Calculated properties

* hexagonal BiFeV [P6_3/mmc, hexagonal]: HSE12 (remark: doubtful: the cell isn't fully relaxed) atomic volume 19.4 A^3/atom
* Ti6GeSi [P-6m2]: PBEsol (remark: without LO-TO splitting) highest-frequency Γ mode without LO–TO splitting 303 cm⁻¹
* rhombohedral BaMgO8S2 [R-3, rhombohedral]: SevenNet-0+D3(BJ) (machine-learned potential) (remark: without LO-TO splitting) highest-frequency Γ mode without LO–TO splitting 1110 cm⁻¹
* D022 MoNi3 [I4/mmm]: MACE-MPA-0 (machine-learned potential) (remark: without LO-TO splitting) highest-frequency Γ mode without LO–TO splitting 237 cm⁻¹
* rhombohedral BeMg3S2Se2 [R3m, rhombohedral]: PBEsol lowest Γ-point phonon frequency excluding acoustic modes (imaginary reported as negative) 40.14 cm⁻¹, average high-frequency dielectric constant 4.788, direction-averaged n(0) 2.188, birefringence (ne − no) -0.029
* rhombohedral ordered Cd0.75Hg0.25S0.5Te0.5 [R3m, rhombohedral]: PET-OMAD-S (machine-learned potential) isotropic shear modulus μ (Hill approximation) 15.00 GPa, modulus of elasticity (Hill average) 40.76 GPa, elastic stiffness coefficient c11 71.53 GPa, elastic stiffness coefficient c12 36.84 GPa, elastic stiffness coefficient c13 33.82 GPa, elastic stiffness coefficient c33 81.14 GPa
* tetragonal ordered KMg0.5Cd0.5Bi [P-4m2, tetragonal]: PET-OMAD-S (machine-learned potential) lowest Γ-point phonon frequency excluding acoustic modes (imaginary reported as negative) 39.77 cm⁻¹
* monoclinic Ca6S3SeTe2 [C2, monoclinic]: PBEsol heat of formation -1.96 eV per atom
* AuBe5-type HfNi5: r2SCAN theoretical density 10.81 g/cm3, avg. NN distance rNN 2.458 Å, unit-cell edge length a 6.619 Å, average nearest-neighbor distance at the 16-coordinate Hf site 2.777 Å [measured: a = 6.69 Å (fcc)]
* orthorhombic SbTa2Ti [Ama2, orthorhombic]: r2SCAN (remark: doubtful) ρ(300 K) 104.7 μΩ-cm
* triclinic Sc2SeTe3Zn [P1, triclinic]: HSE06 heat of formation -1.07 eV per atom
* tetragonal AuIr2Zn3 [P4/mmm, tetragonal]: LDA atomic volume 13.7 A^3/atom
* ZnO [R3m]: PBEsol lowest Γ-point phonon frequency excluding acoustic modes (imaginary reported as negative) 56.08 cm⁻¹
* trigonal In2OTi6 [P-3m1, trigonal]: HISS atomic volume 15.8 A^3/atom
* Ti4PAsBiSb [P2/m], +1.5% biaxial strain in the (001) plane: LAK density of states N(E) averaged over approximately EF ± 0.2 eV 0.609 states/eV per atom
* tetragonal AgMgZn2 [I4/mmm, tetragonal]: r2SCAN ρ(300 K) 7.3 μΩ-cm
* trigonal silver(I) dicyanamide, under +6.75% shear between [0001] and [11-20]: TM calculated min. direct gap 2.887 eV
* PdP2O6 [Pmna]: MACE-MPA-0 (machine-learned potential) lowest Γ-point phonon frequency excluding acoustic modes (imaginary reported as negative) 50.49 cm⁻¹
* hexagonal Al3Zr4 [P6/mmm, hexagonal]: HSE06 heat of formation -0.53 eV per atom
* monoclinic H4Hf2S3Se [Cm, monoclinic]: r2SCAN+D3(BJ) theoretical density 4.535 g/cm3, avg. NN distance rNN 1.833 Å, unit-cell edge length a 17.96 Å, unit-cell edge length b 3.665 Å, c 6.339 Å, ∠(a, c) of the conventional cell 109.8 °
* orthorhombic ordered Cs2AuSb0.5As0.5 [Amm2, orthorhombic]: r2SCAN (remark: without LO-TO splitting) highest-frequency Γ mode without LO–TO splitting 201 cm⁻¹
* ZnPd5Al4 [P4/mmm]: PBEsol atomic volume 14.0 A^3/atom
* cubic AgCu4In [F-43m, cubic]: SevenNet-0 (machine-learned potential) heat of formation 0.00 eV per atom
* tetragonal AgGaPtZn [P4mm, tetragonal]: HSE06 heat of formation -0.20 eV per atom
* BaSrNb2O6 [Fm-3m], at 7.5 GPa: AM05 atomic volume 12.9 A^3/atom
* cubic C3GeSi4 [P-43m, cubic], (001)-plane biaxial strain: +1.6%: r2SCAN calculated band gap Eg 0.00 eV
* orthorhombic BeCd5S4Se2 [Pmm2, orthorhombic]: r2SCAN atomic volume 24.3 A^3/atom
* hexagonal C2InTi4Zn [P-6m2, hexagonal]: HSE06 bulk modulus B 138 GPa
* trigonal Ag2FrRbTe2 [P-3m1, trigonal]: PBEsol directionally averaged hole effective mass (harmonic mean) 0.104 mₑ, isotropic shear modulus μ (Hill approximation) 15.12 GPa, modulus of elasticity (Hill average) 38.23 GPa, elastic stiffness coefficient c11 67.49 GPa, elastic stiffness coefficient c12 30.96 GPa
* cubic Ag3NaSe4Zr [P-43m, cubic], (111)-plane biaxial strain: +2%: LDA ΔE vs. the undeformed cell 2.224 meV atom⁻¹, direction-averaged in-plane stress σip (positive for tension) 0.690 GPa
* cubic PdSbTi6 [Pm-3, cubic]: r2SCAN unit-cell edge length a 5.120 Å, theoretical density 6.375 g/cm3, avg. NN distance rNN 2.568 Å
* monoclinic Al2As4In4NSb [Pm, monoclinic], +0.5% uniaxial strain parallel to [100]: r2SCAN (remark: without LO-TO splitting) highest-frequency Γ mode without LO–TO splitting 492 cm⁻¹